Calculated properties

- Br8I6Zr7 [R3]: r2SCAN meta-GGA volume 29.6 Å³ per atom
- Cs2NaO9P3 [P213]: r2SCAN meta-GGA net moment 0.00 μB per atom
- MnPd3 [I4/mmm]: r2SCAN meta-GGA energy of formation -0.35 eV per atom
- BaMgS3Zn [Pmn21]: r2SCAN meta-GGA largest coupling of a longitudinal thickness vibration 5.9 %, largest longitudinal piezoelectric strain coefficient 19.0 pC/N, largest longitudinal piezoelectric stress coefficient 0.64 C/m², largest transverse coefficient e31,f of a clamped film 0.89 C/m², largest longitudinal piezoelectric voltage coefficient 177.2 mV m/N, largest harvesting figure e31,f²/ε 8.7 GPa
- CrP [P-6m2]: r²SCAN, from the Fermi surface mean plasma frequency 4.36 eV
- Ba4Bi2Cd2O10(O2) [P1]: r²SCAN+rVV10 volume 15.9 Å³ per atom
- Ag3Pb2Si3P6 [I-43m], (211) surface: r²SCAN+rVV10 (remark: may be polar) surface energy 1.05 J/m²
- KNaHF [R3m]: HSE06 hybrid DFT calculated least direct gap 5.90 eV
- Pd5B [P21/c]: r2SCAN meta-GGA mean ε2 of the transitions between bands from 800 to 2500 nm 33.9, mean absorption of a small sphere in water from 700 to 1350 nm 4.9 μm² per μm³, mean absorption of a small sphere in water from 400 to 700 nm 20.6 μm² per μm³
- Rh3Te4 [P63/mmc]: vdW-DF-cx volume 21.6 Å³ per atom
- K2RuSn4 [I4/mcm]: r2SCAN meta-GGA energy of formation -0.21 eV per atom
- AlGaTm [P-6m2]: r2SCAN meta-GGA density 7.53 g/cm³, energy above competing phases 15 meV/atom, states at Fermi level 0.32 per eV per atom